CdSbO₂F (P2₁/m, no. 11), 2D form, 1 layer; HSE06+D3; theoretical smallest direct gap: 3.604 eV
CoNi₂Zn(11-20) surface (R-3m, no. 166), 7.5 Å film; DFT-PBEsol; surface formation energy: 2.25 J m-2
Y₃ScC₂Se₂(11-20) surface (P3m1, no. 156), 3.7 Å film; HISS; theoretical smallest direct gap: 2.082 eV
Y₂CrAgC (P4/mmm, no. 123), point defect Zn_Ag, 1 in 6; DFT-PBEsol; density of states within about 0.4 eV of the Fermi energy: 0.581 states/eV per atom; spin polarisation near the Fermi level: -18.28 %; net magnetic moment of the simulation cell (spin only): 13.68 μB; max. atomic spin moment m_s: 1.945 μB
Cd₂HgZn₃Se₆ (Cm, no. 8), point defect Hg_Cd (q = 0) (site 1 of 2), 36-atom cell, from the pure elements; r2SCAN+SOC (remark: doubtful: it includes the strain energy of another functional's geometry); ΔE_f: 0.98 eV
Ga₂AlAs₂Sb (Pm, no. 6), point defect V_Ga (q = 0) (site 4 of 4), 24-atom cell; DFT-r2SCAN; theoretical widest DOS gap near the Fermi level E_F: 0.270 eV; theoretical ε(lowest unoccupied) − ε(highest occupied): 0.000 eV
Pb₂HfSnO₆ (R3, no. 146), point defect Al_Pb (site 1 of 2), 1 in 6; DFT-r2SCAN; energy of substitution: -1.23 eV
CdSn₂Te₃(100) surface (I4/mmm, no. 139), 6.6 Å film; WC; density of states within about 0.2 eV of the Fermi energy: 0.405 states/eV per atom
ordered Mg₀.₂₅Hg₀.₅Zn₀.₂₅Te (R3m, no. 160); PET-MAD-S 1.6 (machine-learned potential); mean atomic volume: 33.3 Å³/atom
BaTi₄S₈ (R-3m, no. 166), point defect Oᵢ (q = 0), 26-atom cell, from the pure elements; MACE-MPA-0 (machine-learned potential); ΔE_f: -1.08 eV
Rh₂PtCuAl₈ (C222, no. 21), point defect Pd_Cu, 1 in 4; DFT-HSE06; density of states within about 0.4 eV of the Fermi energy: 0.326 states/eV per atom
ScCo₂BSi(100) surface (I4mm, no. 107), 7.2 Å film; DFT-PBEsol; surface formation energy: 2.76 J m-2
iron carbodiimide(11-20) surface (P6₃/mmc, no. 194), 7.6 Å film; DFT-PBEsol (remark: not the ground state); density of states within about 0.2 eV of the Fermi energy: 0.531 states/eV per atom; spin polarisation near the Fermi level: -42.61 %; max. atomic spin moment m_s: 3.238 μB
Ca₂N₂S(010) surface (C2/c, no. 15), 3.9 Å film; TM (remark: doubtful: it includes the strain energy of another functional's geometry); surface formation energy: 0.86 J m-2
CaPt₂In₇ (Fmmm, no. 69); DFT-r2SCAN; density of states within about 0.4 eV of the Fermi energy: 0.338 states/eV per atom
RhCo₂NiAl₄ (R-3m, no. 166); DFT (LDA); density of states within about 0.2 eV of the Fermi energy: 0.665 states/eV per atom; spin polarisation near the Fermi level: 3.70 %; max. atomic spin moment m_s: 0.275 μB
Mn₂Ni₄Au₂N (I4/mmm, no. 139); DFT-PBEsol (remark: not the ground state); mean atomic volume: 11.8 Å³/atom
Hf2W2C3Si (P63/mmc), Nb substituting for W, 25% Nb; DFT-PBEsol; density of states within about 0.4 eV of the Fermi energy: 0.336 states/eV per atom
CuTiGe(11-20) surface (P6₃mc, no. 186), 4.1 Å film; DFT-r2SCAN; density of states within about 0.2 eV of the Fermi energy: 0.884 states/eV per atom
CaCo₄Sn₆ (I-42m, no. 121); mBEEF (remark: doubtful: it includes the strain energy of another functional's geometry); formation energy: -0.23 eV per atom
TaRu₅Si₄(110) surface (P4/mmm, no. 123), 8.2 Å film; SOGGA; E_vac − E_F: 4.78 eV
ordered RbMg₀.₅Cd₀.₅F₃ (Fm-3m, no. 225), point defect V_Rb (q = 0), 30-atom cell; DFT-r2SCAN; mean outward displacement of first-shell atoms from the defect site: 0.071 Å; largest host-atom relaxation distance: 0.110 Å
tetragonal silver tantalate(100) surface, 5.5 Å film; DFT-r2SCAN; ionization energy: 6.23 eV
CaY₂Te₃(11-20) surface (P-3m1, no. 164), 6.5 Å film; DFT-PBEsol; E_vac − E_F: 2.98 eV
BaAg₂SiSe₂Te₂ (C2, no. 5), point defect Cl_Se, 1 in 8; optB88-vdW (remark: doubtful: it includes the strain energy of another functional's geometry); energy of substitution: 0.15 eV
lithium triniobate (P2₁/m, no. 11), point defect Zn_Li, 1 in 4; DFT-r2SCAN; energy of substitution: 2.45 eV
KAuCl2 (C2/m), (100) surface, 16.3 Å film; DFT-PBEsol (remark: doubtful); distance between the top and bottom atomic planes of the slab: 14.08 Å
Ba4SrAu (P21/m), (010) surface, 4.2 Å film; r2SCAN+D3(BJ)-ATM; surface formation energy: 0.41 J m-2
V₂MoMn, (110) slab, about 8 Å thick, with Hf for the outermost Mn; DFT-PBEsol; density of states within about 0.2 eV of the Fermi energy: 1.058 states/eV per atom
monoclinic cerium niobate, point defect In_Nb, 1 in 4; HISS; net magnetic moment of the simulation cell (spin only): 2 μB; max. atomic spin moment m_s: 0.711 μB
BrI (Cmcm, no. 63); r2SCAN+D3(BJ); theoretical band-gap energy: 1.29 eV
Nb₆MoMn (Cmmm, no. 65); SevenNet-0 (machine-learned potential); mean atomic volume: 17.1 Å³/atom